## reaction [Al(OH)3–NH2]⁻(aq) + HCl(aq) (Al–N cleavage, cluster model of AlN in alkali), microsolvated by 3 additional H2O, c(preassociated etchant) = 1 mol/L, entering ligand first adds to the metal center
ωB97M-V/C-PCM//B3LYP-D4 results
remark: this method missed its lab check; includes the metal's uptake of water; the metal may hold too few waters
free energy of the pre-reaction complex with respect to the isolated reactants at 25 °C: -120.3 kJ/mol
activation free energy from the separated reactants to the first transition state (Al–Cl bond formation) at 25 °C: -112.5 kJ/mol
Gibbs energy with respect to the infinitely separated reactants of the intermediate with the bond intact and a new group other than water coordinated to the metal at 25 °C: -122.3 kJ/mol
ΔG(isolated reactants → transition state 2) for cleavage of the Al–N bond at 25 °C: -86.7 kJ/mol
G(product complex) − G(separated reactants) at 25 °C: -104.3 kJ/mol

## aqueous cleavage of the In-O bond of In(OH)2(H2O)-OSi(OH)3 (a cluster model of a silicate of In) by acid hydrolysis with H3O⁺, 3 extra explicit H2O, [etchant] = 1 M, hydrolysis pathway
LC-ωPBE-D3(BJ)/SMD//B3LYP-D4 results
remark: this method missed its lab check; includes the metal's uptake of water; the metal may hold too few waters; forms with a further bridge, which can be much lower, were left out
free energy of the pre-reaction complex with respect to the isolated reactants at 25 °C: -48.1 kJ/mol
ΔGTS relative to the free reactants for In–O bond scission at 25 °C: -7.1 kJ/mol
G(product complex) − G(separated reactants) at 25 °C: -16.9 kJ/mol

## hydrolysis of the Ge–O bond in the GeO2 cluster model Ge(OH)2F-OGe(OH)3 by H2O in aqueous solution, 3 additional explicit water molecules, pure water, associative mechanism
PBE0-D3(BJ)/SMD//B3LYP-D4 results
remark: this method missed its lab check
free energy of the pre-reaction complex with respect to the isolated reactants at 25 °C: -4.9 kJ/mol
activation free energy from the separated reactants to the first transition state (Ge–O bond formation) at 25 °C: 13.2 kJ/mol
free-energy difference at 25 °C (first intermediate, an adduct, minus separated reactants): 2.8 kJ/mol
relative Gibbs energy of the adduct INT2 (25 °C, separated reactants as zero): 5.8 kJ/mol
G(TS3, H transfer) − G(isolated reactants) at 25 °C: 4.3 kJ/mol
ΔG(separated reactants → adduct IM3) at 25 °C: 11.0 kJ/mol

## the aqueous cleavage of the Si-N bond of SiCl(OH)2-NHSiH3 (a cluster model of nitride with leftover Cl) by water, 3 further explicit waters, in pure water, associative path
LC-ωPBE-D3(BJ)/SMD//B3LYP-D4 results
remark: this method missed its lab check
free energy of the pre-reaction complex with respect to the isolated reactants at 25 °C: 10.1 kJ/mol
activation free energy from the separated reactants to the first transition state (Si–O bond formation) at 25 °C: 46.5 kJ/mol
free-energy difference at 25 °C (first intermediate, an adduct, minus separated reactants): 29.5 kJ/mol
relative Gibbs energy of the adduct INT2 (25 °C, separated reactants as zero): 59.3 kJ/mol
ΔG(separated reactants → adduct IM3) at 25 °C: -6.6 kJ/mol
ΔG(isolated reactants → Si–N cleavage TS4) at 25 °C: 13.1 kJ/mol

## the aqueous cleavage of the Si-C bond of Si(OH)3-CH2SiH3 (a cluster model of SiC or SiCO) by OH⁻, 6 further explicit waters, etchant at 1 mol/L, associative path
ωB97M-V/C-PCM//B3LYP-D4 results
remark: this method missed its lab check
free energy of the pre-reaction complex with respect to the isolated reactants at 25 °C: -18.8 kJ/mol
activation free energy from the separated reactants to the first transition state (Si–O bond formation) at 25 °C: 48.4 kJ/mol
Gibbs free energy of the intermediate (adduct) relative to the separated reactants at 25 °C: 26.1 kJ/mol
ΔG‡(TS2) with respect to the separated reactants for Si–C scission with H transfer at 25 °C: 90.2 kJ/mol
G(product complex) − G(separated reactants) at 25 °C: -89.6 kJ/mol

## the aqueous oxidation of the Si-H bond of Si(GeH3)2(OH)-H (a cluster model of SiGe) by H2O2, 3 further explicit waters, etchant at 1 mol/L, multistep oxidation
LC-ωPBE-D3(BJ)/SMD//B3LYP-D4 results
remark: this method missed its lab check
free energy of the pre-reaction complex with respect to the isolated reactants at 25 °C: 22.8 kJ/mol
Gibbs free energy of the intermediate (adduct) relative to the separated reactants at 25 °C: 91.1 kJ/mol
G(TS2) − G(separated reactants) for H–O bond making, Si–H and O–O bond breaking and H transfer at 25 °C: 138.2 kJ/mol
G(product complex) − G(separated reactants) at 25 °C: -421.5 kJ/mol

## F⁻-induced scission of the Ge-H bond of GeH2(GeH3)-H (a Ge model cluster) in water, 3 extra explicit H2O, [etchant] = 1 M, direct route, no adduct
ωB97M-V/C-PCM//B3LYP-D4 results
remark: this method missed its lab check
free energy of the pre-reaction complex with respect to the isolated reactants at 25 °C: 44.5 kJ/mol
G(TS) − ΣG(isolated reactants) at 25 °C for Ge–F formation and Ge–H scission with H transfer: 174.5 kJ/mol
G(product complex) − G(separated reactants) at 25 °C: 51.8 kJ/mol

## aqueous-phase reaction Si(SiH3)(SnH3)(OH)-SiH3 + HF2⁻ (Si–Si cleavage, SiGeSn cluster model), 1 M etchant, 3 more waters treated explicitly, associative channel
PBE0-D3(BJ)/SMD//B3LYP-D4 results
remark: this method missed its lab check
free energy of the pre-reaction complex with respect to the isolated reactants at 25 °C: 16.1 kJ/mol
activation free energy from the separated reactants to the first transition state (Si–F bond formation) at 25 °C: 57.7 kJ/mol
Gibbs free energy of the intermediate (adduct) relative to the separated reactants at 25 °C: 28.8 kJ/mol
ΔG(TS2) vs. separated reactants (Si–Si cleavage, 2 H transfers, 25 °C): 96.5 kJ/mol
G(product complex) − G(separated reactants) at 25 °C: -52.3 kJ/mol

## the aqueous cleavage of the Si-Br bond of SiH2(SiH3)-Br (a cluster model of silicon after a halogen's etch) by water (helped by HF), 3 further explicit waters, etchant at 1 mol/L, associative path
PBE0-D3(BJ)/SMD//B3LYP-D4 results
remark: this method missed its lab check
free energy of the pre-reaction complex with respect to the isolated reactants at 25 °C: 29.1 kJ/mol
Gibbs free energy of the intermediate (adduct) relative to the separated reactants at 25 °C: 15.8 kJ/mol
ΔG_TS2 (Si-Br breaking + 2 H transfers, T = 25 °C, relative to the free reactants): 15.7 kJ/mol
G(product complex) − G(separated reactants) at 25 °C: -4.0 kJ/mol

## reaction in which HO2⁻ in water oxidizes the silicon–silicon bond of the Si model cluster Si(OH)3-SiH3, 1 M etchant, +3 explicit H2O, multi-step oxidation
r2SCAN-D4/SMD//B3LYP-D4 results
remark: this method missed its lab check
free energy of the pre-reaction complex with respect to the isolated reactants at 25 °C: -17.5 kJ/mol
activation free energy from the separated reactants to the first transition state (Si–O bond formation) at 25 °C: 10.7 kJ/mol
Gibbs free energy of the intermediate (adduct) relative to the separated reactants at 25 °C: -2.3 kJ/mol
G(TS2) − G(separated reactants) for Si–O bond making, Si–Si and O–O bond breaking and H transfer at 25 °C: -13.3 kJ/mol
G(product complex) − G(separated reactants) at 25 °C: -554.7 kJ/mol

## the aqueous cleavage of the Ge-Si bond of Ge(OSiH3)2(SiH3)-SiH3 (a cluster model of SiGe under its native oxide) by OH⁻, 3 further explicit waters, etchant at 1 mol/L, associative path
r2SCAN-D4/SMD//B3LYP-D4 results
remark: this method missed its lab check
free energy of the pre-reaction complex with respect to the isolated reactants at 25 °C: 26.5 kJ/mol
ΔG at 25 °C from the separated reactants to the first transition state (Ge–O bond formation with hydrogen transfer): 24.6 kJ/mol
free-energy difference at 25 °C (first intermediate, an adduct, minus separated reactants): -7.2 kJ/mol
ΔG(IM2) relative to isolated reactants (bond cleaved, new group on central atom, T = 25 °C): 69.3 kJ/mol
G(TS3, H transfer) − G(isolated reactants) at 25 °C: 58.3 kJ/mol
G(product complex) − G(separated reactants) at 25 °C: -24.7 kJ/mol

## the aqueous cleavage of the Si-O bond of Si(OH)3-OSi(OH)3 (a cluster model of SiO2) by HO2⁻ (keeping its O-O bond), 3 further explicit waters, etchant at 1 mol/L, associative path
r2SCAN-D4/SMD//B3LYP-D4 results
remark: this method missed its lab check
free energy of the pre-reaction complex with respect to the isolated reactants at 25 °C: -33.1 kJ/mol
ΔG at 25 °C from the separated reactants to the first transition state (Si–O bond formation with hydrogen transfer): 9.6 kJ/mol
Gibbs free energy of the intermediate (adduct) relative to the separated reactants at 25 °C: -10.9 kJ/mol
ΔG(isolated reactants → transition state 2) for cleavage of the Si–O bond at 25 °C: 26.1 kJ/mol
G(product complex) − G(separated reactants) at 25 °C: -8.8 kJ/mol

## aqueous cleavage of the Ge-Si bond of GeH-Si at a corner of a ten-atom cage cut from silicon and capped with H, as on a (111) face, with Si elsewhere (a cluster model of SiGe) by OH⁻, 3 extra explicit H2O, [etchant] = 1 M, direct route, no adduct
ωB97M-V/C-PCM//B3LYP-D4 results
remark: this method missed its lab check
free energy of the pre-reaction complex with respect to the isolated reactants at 25 °C: 40.6 kJ/mol
Gibbs free energy change from the separated reactants to the bond-cleaved intermediate bearing a new group on the central atom at 25 °C: 99.6 kJ/mol
Gibbs free energy of the second transition state (H transfer) relative to the separated reactants at 25 °C: 123.8 kJ/mol
G(product complex) − G(separated reactants) at 25 °C: 50.9 kJ/mol

## the aqueous cleavage of the Si-N bond of Si(OH)3-N(SiH3)2 (a cluster model of silicon nitride) by water (helped by HF), 3 further explicit waters, etchant at 1 mol/L, associative path
PBE0-D3(BJ)/SMD//B3LYP-D4 results
remark: this method missed its lab check
free energy of the pre-reaction complex with respect to the isolated reactants at 25 °C: 16.4 kJ/mol
activation free energy from the separated reactants to the first transition state (Si–O bond formation) at 25 °C: 84.8 kJ/mol
Gibbs free energy of the intermediate (adduct) relative to the separated reactants at 25 °C: 61.4 kJ/mol
G(product complex) − G(separated reactants) at 25 °C: -3.8 kJ/mol

## Si–N bond cleavage by aqueous OH⁻ in the silicon nitride cluster model Si(NH2)2(OH)-N(SiH3)2, 1 M etchant, 3 more waters treated explicitly, associative channel
r2SCAN-D4/SMD//B3LYP-D4 results
remark: this method missed its lab check
free energy of the pre-reaction complex with respect to the isolated reactants at 25 °C: -11.7 kJ/mol
activation free energy from the separated reactants to the first transition state (Si–O bond formation) at 25 °C: 48.5 kJ/mol
Gibbs free energy of the intermediate (adduct) relative to the separated reactants at 25 °C: 21.3 kJ/mol
ΔG(isolated reactants → transition state 2) for cleavage of the Si–N bond at 25 °C: 44.7 kJ/mol
G(product complex) − G(separated reactants) at 25 °C: -30.6 kJ/mol

## the aqueous cleavage of the Ga-Sb bond of Ga(OH)2(H2O)-SbH2 (a cluster model of GaSb) by HCl, 3 further explicit waters, etchant at 1 mol/L, its parts already together, a path on which the metal first binds the new group
LC-ωPBE-D3(BJ)/SMD//B3LYP-D4 results
remark: this method missed its lab check; includes the metal's uptake of water; the metal may hold too few waters
free energy of the pre-reaction complex with respect to the isolated reactants at 25 °C: -28.0 kJ/mol
activation free energy from the separated reactants to the first transition state (Ga–Cl bond formation) at 25 °C: -9.7 kJ/mol
ΔG of the first intermediate (bond unbroken, new non-aqua ligand on the metal) vs. separated reactants at 25 °C: -52.8 kJ/mol
TS2 free energy vs. free reactants (2 H transfers, 25 °C): 32.7 kJ/mol
relative free energy of the bond-intact second intermediate bearing a new non-aqua ligand on the metal (25 °C, sum of isolated reactants set to zero): -6.2 kJ/mol
Gibbs energy of the third transition state relative to the separated reactants (Ga-O forms and Ga-Sb breaks, 25 °C): 5.4 kJ/mol

## oxidation in water of the germanium–hydrogen bond of GeH(GeH3)F-H, a cluster representing germanium, by H2O2, 1 M etchant, +3 explicit H2O, multi-step oxidation
r2SCAN-D4/SMD//B3LYP-D4 results
remark: this method missed its lab check
free energy of the pre-reaction complex with respect to the isolated reactants at 25 °C: 24.9 kJ/mol
Gibbs free energy of the intermediate (adduct) relative to the separated reactants at 25 °C: 55.1 kJ/mol
ΔG(TS2) vs. separated reactants (H–O forming, Ge–H and O–O breaking, 25 °C): 101.1 kJ/mol
G(product complex) − G(separated reactants) at 25 °C: -362.1 kJ/mol

## the aqueous cleavage of the Al-N bond of [Al(OH)3-NH2]⁻ (a cluster model of AlN in an alkali) by HF with H3O⁺, 3 further explicit waters, etchant at 1 mol/L, its parts already together, a path on which the metal first binds the new group
r2SCAN-D4/SMD//B3LYP-D4 results
remark: this method missed its lab check; includes the metal's uptake of water; the metal may hold too few waters
free energy of the pre-reaction complex with respect to the isolated reactants at 25 °C: -135.5 kJ/mol
free energy of activation from the separated reactants to the first transition state at 25 °C (Al–F bond formation with 3 hydrogen transfers): -115.4 kJ/mol
Gibbs energy with respect to the infinitely separated reactants of the intermediate with the bond intact and a new group other than water coordinated to the metal at 25 °C: -173.5 kJ/mol
ΔG(isolated reactants → transition state 2) for cleavage of the Al–N bond at 25 °C: -145.0 kJ/mol
G(product complex) − G(separated reactants) at 25 °C: -186.8 kJ/mol

## OH⁻ attack on an Al(OH)F(H2O)-OAl(OH)2(H2O) cluster representing Al2O3 with Al–O bond rupture in aqueous medium, 3 extra explicit H2O, [etchant] = 1 M, hydrolysis pathway
PBE0-D3(BJ)/SMD//B3LYP-D4 results
remark: this method missed its lab check; includes the metal's uptake of water; the metal may hold too few waters; forms with a further bridge, which can be much lower, were left out
free energy of the pre-reaction complex with respect to the isolated reactants at 25 °C: -66.0 kJ/mol
ΔGTS relative to the free reactants for Al–O bond scission at 25 °C: -33.2 kJ/mol
G(product complex) − G(separated reactants) at 25 °C: -55.1 kJ/mol

## the aqueous cleavage of the Si-O bond of Si(OSiH3)(OH)2-OH (a cluster model of SiO2) by HF, 3 further explicit waters, etchant at 1 mol/L, associative path
DLPNO-CCSD(T)/CBS//B3LYP-D4 plus ωB97M-V/SMD solvation results
remark: this method missed its lab check
free energy of the pre-reaction complex with respect to the isolated reactants at 25 °C: 21.7 kJ/mol
free energy of activation from the separated reactants to the first transition state at 25 °C (Si–F bond formation with 2 hydrogen transfers): 65.7 kJ/mol
free-energy difference at 25 °C (first intermediate, an adduct, minus separated reactants): 48.6 kJ/mol
Gibbs free energy of the second transition state (H transfer) relative to the separated reactants at 25 °C: 53.2 kJ/mol
relative Gibbs energy of the adduct INT2 (25 °C, separated reactants as zero): 19.0 kJ/mol
ΔG(separated reactants → adduct IM3) at 25 °C: 20.8 kJ/mol

## Ge-H bond breaking on germanium with H2O as the attacking species (Ge(GeH3)2(OH)-H cluster, aq.), adduct-free direct route in pure H₂O, 3 explicit waters in addition to the reactants
ωB97M-V/SMD//B3LYP-D4 results
remark: this method missed its lab check
free energy of the pre-reaction complex with respect to the isolated reactants at 25 °C: 13.2 kJ/mol
activation free energy ΔG‡ for Ge–H scission with Ge–O bond formation and 3 H transfers at 25 °C (referenced to infinitely separated reactants): 160.9 kJ/mol
G(product complex) − G(separated reactants) at 25 °C: -4.1 kJ/mol

## Si-C bond breaking by aqueous F⁻ etchant on SiC or SiCO (both represented by the SiF3-CH2SiH3 cluster), 1 M etchant, 3 more waters treated explicitly, associative channel
LC-ωPBE-D3(BJ)/SMD//B3LYP-D4 results
remark: this method missed its lab check
free energy of the pre-reaction complex with respect to the isolated reactants at 25 °C: 36.3 kJ/mol
free-energy difference at 25 °C (first intermediate, an adduct, minus separated reactants): -3.8 kJ/mol
Gibbs energy of the Si–O bond-forming transition state (TS2) at 25 °C measured from the reactants at infinite separation: 21.6 kJ/mol
relative Gibbs energy of the adduct INT2 (25 °C, separated reactants as zero): 19.7 kJ/mol
Gibbs energy of the third transition state relative to the separated reactants (Si-C breaks and H transfer, 25 °C): 117.8 kJ/mol
G(product complex) − G(separated reactants) at 25 °C: -89.6 kJ/mol

## wet-etch step in which aqueous H2F3⁻ breaks the Si-H bond in silicon native oxide (modeled as the cluster Si(OSiH3)3-H), 1 M etchant, 3 more waters treated explicitly, associative channel
PBE0-D3(BJ)/SMD//B3LYP-D4 results
remark: this method missed its lab check
free energy of the pre-reaction complex with respect to the isolated reactants at 25 °C: 37.6 kJ/mol
free energy of activation from the separated reactants to the first transition state at 25 °C (Si–F bond formation with 2 hydrogen transfers): 63.2 kJ/mol
free-energy difference at 25 °C (first intermediate, an adduct, minus separated reactants): 47.4 kJ/mol
ΔG_TS2 (Si-F bond forming + H transfer, T = 25 °C, relative to the free reactants): 88.4 kJ/mol
relative Gibbs energy of the adduct INT2 (25 °C, separated reactants as zero): 63.0 kJ/mol
Gibbs energy of the third transition state relative to the separated reactants (Si-H breaks and 3 H transfers, 25 °C): 86.0 kJ/mol

## wet-etch reaction in which OH⁻(aq) breaks the Si-Si bond of silicon native oxide modeled as a SiH(OSiH3)2-SiH3 cluster, 1 M etchant, 3 more waters treated explicitly, associative channel
r2SCAN-D4/SMD//B3LYP-D4 results
remark: this method missed its lab check
free energy of the pre-reaction complex with respect to the isolated reactants at 25 °C: 39.8 kJ/mol
free-energy difference at 25 °C (first intermediate, an adduct, minus separated reactants): -3.7 kJ/mol
free energy of the second transition state (Si–Si bond breaking) with respect to the isolated reactants at 25 °C: 16.5 kJ/mol
ΔG(IM2) relative to isolated reactants (bond cleaved, new group on central atom, T = 25 °C): -15.1 kJ/mol
G(product complex) − G(separated reactants) at 25 °C: -129.6 kJ/mol